Computed values

Q: What does HISS give for defect complex of an oxygen vacancy and an added nitrogen atom near the a-Al₂O₃/a-SiO₂ heterointerface (d_int = 1.2 Å (in a-Al₂O₃, from interface #1)) (remark: one site in one model; the same calculation in HSE06 missed its lab check)?
A: The 0/-1 trap level above the valence band edge of amorphous Al₂O₃ is 3.03 eV.